We ran ωB97M-V//r2SCAN+rVV10 on EtOH adsorbed on hydroxylated α-Al2O3(1-102), with 4.1 terminal OH and 4.1 bridging OH per nm² (non-dissociative adsorption, θ = 0.82 nm⁻²) (remark: not checked against measurements) and found that its adsorption energy (negative if bound) is -1.87 eV. When Si2H6 adsorbed on Co/Si-terminated CoSi(100) precovered with 13.7 Si per nm² (1.17 nm² cell) is calculated with optB88-vdW//rev-vdW-DF2 (remark: the same calculation in rev-vdW-DF2 missed its lab check on clean surfaces), the adsorption energy (negative if bound) is -0.48 eV. We ran r2SCAN+rVV10//rev-vdW-DF2 on SiH₃CH₃(ads) on Si-terminated t-MoSi₂(112) (Cl precoverage = 8.1 nm⁻²) (1.24 nm² of surface per periodic cell) (remark: the same calculation in rev-vdW-DF2 missed its lab check on clean surfaces; the surface itself rearranges; the layer has a lower arrangement that the search missed; may include a further rebuilding of the surface) and found that its adsorption energy (negative if bound) is -0.33 eV and its change in adsorption energy from the clean surface (positive if weaker) is -0.02 eV. We ran r2SCAN+rVV10 on AlMe2(OiPr) adsorbed on Ge(100)-(2×1), with one Cl on each dimer atom (coverage 0.78 per nm², intact) (remark: not checked against measurements; counts from the monomer, though the vapour can be largely dimers; at best metastable, as a reacted form is lower in r2SCAN+rVV10) and found that its adsorption energy (negative if bound) is -0.49 eV. When adsorbed RhH(CO)₄ on Rh(111) with preadsorbed O at 10.2 atoms/nm² (1.57 nm² of surface per periodic cell) is calculated with optB88-vdW//rev-vdW-DF2 (remark: the same calculation in rev-vdW-DF2 missed its lab check on clean surfaces; it may split as it lands), the adsorption energy (negative if bound) is -1.56 eV. We ran r2SCAN+rVV10//rev-vdW-DF2 on Al(C₂H₅)₃ adsorbed on the Al-terminated (110) face of Al₃Ti after preadsorption of 2.9 N(CH₃)₂ species per nm² (1.4 nm² of surface per periodic cell) (remark: the same calculation in rev-vdW-DF2 missed its lab check on clean surfaces; it may split as it lands) and found that its adsorption energy (negative if bound) is -0.84 eV. When the SiCl₄/NiSi(111) adsorption system (Ni/Si-terminated, 6.9 CO/nm² preadsorbed) (1.16 nm² of surface per periodic cell) is calculated with RPBE//rev-vdW-DF2 (remark: the same calculation in rev-vdW-DF2 missed its lab check on clean surfaces; the surface itself rearranges), the adsorption energy (negative if bound) is 0.41 eV and the change in adsorption energy from the clean surface (positive if weaker) is 0.17 eV. When Al(CH3)3 adsorbed on Mo(110) precovered with 5.3 I per nm² (1.12 nm² cell) is calculated with rev-vdW-DF2 (remark: this method missed its lab check on clean surfaces), the adsorption energy (negative if bound) is -0.47 eV. When acetylacetone (enol) adsorbed on GaN(10-10), with one F on each top Ga and one H on each top N (non-dissociative adsorption, θ = 1.01 nm⁻²) is calculated with rev-vdW-DF2//r2SCAN+rVV10 (remark: not checked against measurements), the adsorption energy (negative if bound) is -0.74 eV. We ran RPBE//rev-vdW-DF2 on Al(dmap)(CH3)2 adsorbed on Al-terminated θ-CuAl2(001) precovered with 3.3 dmap per nm² (1.83 nm² cell, dmap: 1-dimethylamino-2-propoxide) (remark: the same calculation in rev-vdW-DF2 missed its lab check on clean surfaces) and found that its adsorption energy (negative if bound) is 0.45 eV. We ran rev-vdW-DF2 on TiBr₄ adsorbed on a silicon-terminated C54 TiSi₂(111) surface already carrying 3.7 N(CH₃)₂ per square nanometer (1.36 nm² of surface per periodic cell) (remark: this method missed its lab check on clean surfaces; an adsorbed state may be short-lived) and found that its adsorption energy (negative if bound) is -0.71 eV. We ran RPBE//rev-vdW-DF2 on SiH₂Cl₂ on the Si-terminated IrSi(011) surface (axes b < a < c) with a precoverage of 5.1 F per nm² (1.57 nm² of surface per periodic cell) (remark: the same calculation in rev-vdW-DF2 missed its lab check on clean surfaces; it may split as it lands) and found that its adsorption energy (negative if bound) is 0.23 eV. When CO on GaAs(110) with full OH coverage of the top Ga atoms and full H coverage of the top As atoms (one per atom) (non-dissociative adsorption, θ = 0.74 nm⁻²) is calculated with RPBE-D3//r2SCAN+rVV10 (remark: not checked against measurements; the surface is metastable, as it has a lower form; at best metastable, as a reacted form is lower in r2SCAN+rVV10), the adsorption energy (negative if bound) is -0.18 eV. We ran rev-vdW-DF2 on AlEt3 adsorbed on bare Cu(100) (coverage 0.99 per nm², intact) (remark: the same calculation in r2SCAN+rVV10 missed its lab check; counts from the monomer, though the vapour can be largely dimers) and found that its adsorption energy (negative if bound) is -1.30 eV. We ran r2SCAN+rVV10 on the SiHCl₃ + bare rutile SnO₂(110) system (non-dissociative adsorption, θ = 0.78 nm⁻²) (remark: not checked against measurements; depends on the slab's thickness; at best metastable, as a reacted form is lower in r2SCAN+rVV10) and found that its adsorption energy (negative if bound) is -1.11 eV. When SiCl4 adsorbed on Ru/Si-terminated CsCl-type RuSi(110) precovered with 16.5 Ru per nm² (0.97 nm² cell) is calculated with RPBE//rev-vdW-DF2 (remark: the same calculation in rev-vdW-DF2 missed its lab check on clean surfaces; the program warned about an electronic state), the adsorption energy (negative if bound) is 0.43 eV.